[AM05] Ni6HfGe (P-6m2, #187): density of states N(E) averaged over approximately EF ± 0.2 eV = 0.489 states/eV per atom
[HSE06] NiNbHf (Ima2, #46): density of states N(E) averaged over approximately EF ± 0.2 eV = 0.758 states/eV per atom
[OFR2] AlCu2Ni2 (I4/mmm, #139), (001) biaxial strain, ε = -1%: density of states N(E) averaged over approximately EF ± 0.2 eV = 0.423 states/eV per atom
[optB86b-vdW] Al4CuPdCa2 (Amm2, #38): density of states N(E) averaged over approximately EF ± 0.2 eV = 0.398 states/eV per atom
[PBEsol] La2CoSn (R3m), +1.6% biaxial strain in the (11-20) plane: density of states N(E) averaged over approximately EF ± 0.2 eV = 0.920 states/eV per atom, Fermi velocity averaged over the Fermi surface = 2.400 10⁵ m/s, ΔE vs. the undeformed cell = 2.515 meV/atom, direction-averaged in-plane stress σip (positive for tension) = 0.986 GPa
[LDA] ZnPd3 (I4/mmm, #139): density of states N(E) averaged over approximately EF ± 0.2 eV = 0.840 states/eV per atom, Fermi velocity averaged over the Fermi surface = 2.743 10⁵ m/s
[r2SCAN+rVV10] L12 Pt3Zr, (001) biaxial strain, ε = -1.5%: density of states N(E) averaged over approximately EF ± 0.2 eV = 0.129 states/eV per atom, ΔE vs. the undeformed cell = 9.074 meV/atom, direction-averaged in-plane stress σip (positive for tension) = -6.194 GPa
[LDA] Sc3AlSi2 (Immm), +3.38% shear strain between [100] and [010]: density of states N(E) averaged over approximately EF ± 0.2 eV = 0.577 states/eV per atom, ΔE vs. the undeformed cell = 7.254 meV/atom, shear stress σs = 3.862 GPa
[PBEsol] Co4MoTa (F-43m, #216), with the lattice vectors of HfMoCo4: density of states N(E) averaged over approximately EF ± 0.2 eV = 1.758 states/eV per atom, near-EF spin polarization = -8.60 %, highest spin moment of any atom = 0.316 Bohr magnetons, isotropically averaged Drude plasma energy = 3.310 eV, bulk resistivity × MFP, directional mean = 8.570 10⁻¹⁶ Ω m²
[rev-vdW-DF2] Pd2ScMg2 (C2/m, #12): density of states N(E) averaged over approximately EF ± 0.2 eV = 0.537 states/eV per atom
[r2SCAN] Ta4GeSi (I422, #97): density of states N(E) averaged over approximately EF ± 0.2 eV = 0.522 states/eV per atom, isotropically averaged Drude plasma energy = 3.562 eV, intraband plasma energy for polarisation parallel to the basal plane = 3.308 eV, Drude plasma frequency for light polarized along c = 4.023 eV, bulk resistivity × MFP, directional mean = 16.72 10⁻¹⁶ Ω m², basal-plane ρλ = 18.59 10⁻¹⁶ Ω m²
[r2SCAN+D3(BJ)] Cu2AgAu (I4/mmm, #139): density of states N(E) averaged over approximately EF ± 0.2 eV = 0.274 states/eV per atom, Fermi velocity averaged over the Fermi surface = 11.76 10⁵ m/s, isotropically averaged Drude plasma energy = 8.609 eV, intraband plasma energy for polarisation parallel to the basal plane = 8.567 eV, Drude plasma frequency for light polarized along c = 8.694 eV, bulk resistivity × MFP, directional mean = 8.146 10⁻¹⁶ Ω m²